Calculated properties

formula; system; method; remark; result
rutile TiO₂ with 1 Ti replaced by Al and 1 O by F in a supercell of 8 formula units; most stable of the configurations tested, unstressed, monoclinic Cm; r2SCAN+rVV10; not checked against measurements; "effective co-ordination number of titanium 5.7; maximum atomic displacement of Ti relative to its ideal position 0.22 Å; maximum atomic displacement of O relative to its ideal position 0.08 Å; maximum atomic displacement of F relative to its ideal position 0.09 Å"
SrTiO₃ (perovskite); (001) epitaxial film at a biaxial misfit strain of -3%, I4cm phase; r2SCAN+rVV10; not checked against measurements; "effective co-ordination number of titanium 5.6; maximum atomic displacement of Ti relative to its ideal position 0.14 Å; maximum atomic displacement of O relative to its ideal position 0.27 Å"
antipolar orthorhombic Pbca HfO₂ with a titanium cation fraction of 25%; 0 GPa, Hf₂₄Ti₈O₆₄ quasirandom supercell, single configuration; r2SCAN+rVV10; -; "ECN(Ti) 6.5; mean interatomic distance from Ti to its bonded neighbors 2.038 Å; ECN(Hf) 6.8; mean interatomic distance from Hf to its bonded neighbors 2.123 Å; ECN(O) 3.4; mean interatomic distance from O to its bonded neighbors 2.096 Å"
CaTiO₃ (perovskite); (111) film at +2% biaxial strain, space group Pc; r2SCAN+rVV10; not checked against measurements; "effective co-ordination number of titanium 5.8; maximum atomic displacement of Ti relative to its ideal position 0.10 Å; maximum atomic displacement of O relative to its ideal position 0.45 Å"
rutile TiO2 with 2 Al for Ti and 1 O vacancy in 16 formula units; lowest arrangement found, (001) film at +2% biaxial strain, space group Cm; r2SCAN+rVV10; "not checked against measurements; the rutile cell can't hold a distortion that may lower it"; "effective co-ordination number of titanium 5.5; maximum atomic displacement of Ti relative to its ideal position 0.40 Å; maximum atomic displacement of O relative to its ideal position 0.16 Å"
perovskite SrTiO₃ with 5 Ti replaced by Hf in a supercell of 8 formula units; SG P1, 1 SQS cell, unstressed; r2SCAN+rVV10; not checked against measurements; "effective co-ordination number of titanium 5.6; maximum atomic displacement of Ti relative to its ideal position 0.14 Å; ⟨Hf–X⟩ bond length 2.066 Å; shortest Hf bond length 2.033 Å; effective co-ordination number of hafnium 6; maximum atomic displacement of Hf relative to its ideal position 0.03 Å"
rutile-type TiO₂ with 2 substitutional Al on the Ti sublattice and 1 vacancy on the O sublattice per 8-formula-unit cell; lowest-energy configuration found, (100) film under -2% biaxial strain, space group P1; r2SCAN+rVV10; not checked against measurements; "effective co-ordination number of titanium 5.4; maximum atomic displacement of Ti relative to its ideal position 0.44 Å; maximum atomic displacement of O relative to its ideal position 0.29 Å"
TiO₂ in the anatase structure with Ti-site substitution of 7 Sn per 8 f.u.; space group P4̄2m, single quasi-random configuration, relaxed stress-free cell; r2SCAN+rVV10; not checked against measurements; "effective co-ordination number of titanium 6; maximum atomic displacement of Ti relative to its ideal position 0.00 Å; maximum atomic displacement of O relative to its ideal position 0.12 Å"
HfO₂:Ti (Pca2₁, Ti on 6.25% of cation sites); (111) film, in-plane biaxial strain -3%, a single quasi-random Hf₃₀Ti₂O₆₄ configuration; r2SCAN+rVV10; -; "ECN(Ti) 6.3; mean interatomic distance from Ti to its bonded neighbors 2.012 Å; ECN(Hf) 6.8; mean interatomic distance from Hf to its bonded neighbors 2.106 Å; ECN(O) 3.4; mean interatomic distance from O to its bonded neighbors 2.098 Å"
antipolar orthorhombic Pbca Hf₀.₅Zr₀.₅O₂ with a titanium cation fraction of 6.25%; on a (001) polar-phase template at +1% epitaxial strain, in its own energetically favored orientation, one Hf₁₅Zr₁₅Ti₂O₆₄ quasirandom configuration; r2SCAN+rVV10; -; "ECN(Ti) 6.3; mean interatomic distance from Ti to its bonded neighbors 2.047 Å; ECN(Hf) 6.8; mean interatomic distance from Hf to its bonded neighbors 2.140 Å; ECN(Zr) 6.8; mean interatomic distance from Zr to its bonded neighbors 2.152 Å"
Ti-doped tetragonal ZrO₂ (P42/nmc) with 6.25% of the cation sites substituted; on a (111) polar-phase template at +3% epitaxial strain, in its own energetically favored orientation, one Zr₃₀Ti₂O₆₄ quasirandom configuration; r2SCAN+rVV10; the tetragonal cell is distorted, and is tetragonal only on average; "ECN(Ti) 5.0; mean interatomic distance from Ti to its bonded neighbors 1.937 Å; ECN(Zr) 6.2; mean interatomic distance from Zr to its bonded neighbors 2.137 Å; ECN(O) 3.1; mean interatomic distance from O to its bonded neighbors 2.121 Å"
perovskite SrTiO₃ with 1 Ti replaced by Sn in a supercell of 8 formula units; stress-free, space group R3; r2SCAN+rVV10; not checked against measurements; "effective co-ordination number of titanium 5.8; maximum atomic displacement of Ti relative to its ideal position 0.09 Å; ⟨Sn–X⟩ bond length 2.028 Å; shortest Sn bond length 2.023 Å; effective co-ordination number of tin 6; maximum atomic displacement of Sn relative to its ideal position 0.02 Å"
Ruddlesden-Popper form of Ba₂TiO₄; stress-free, space group Cmcm; r2SCAN+rVV10; "not checked against measurements; functionals give different space groups"; "effective co-ordination number of titanium 5.8; maximum atomic displacement of Ti relative to its ideal position 0.05 Å; maximum atomic displacement of O relative to its ideal position 0.09 Å"
(111)-stacked superlattice of perovskite-structured SrTiO₃ and SrHfO₃; 2 then 2 cation planes per repeat, zero-stress cell, Pc (No. 7); r2SCAN+rVV10; not checked against measurements; "effective co-ordination number of titanium 6; maximum atomic displacement of Ti relative to its ideal position 0.03 Å; ⟨Hf–X⟩ bond length 2.060 Å; shortest Hf bond length 2.043 Å; effective co-ordination number of hafnium 6; maximum atomic displacement of Hf relative to its ideal position 0.03 Å"
rutile-based superlattice of TiO₂ and ZrO₂ layered parallel to the (100) plane; 1 and 1 cation planes in turn, stress-free, space group Cmc21; r2SCAN+rVV10; not checked against measurements; "effective co-ordination number of titanium 4.9; maximum atomic displacement of Ti relative to its ideal position 0.24 Å; maximum atomic displacement of O relative to its ideal position 0.08 Å"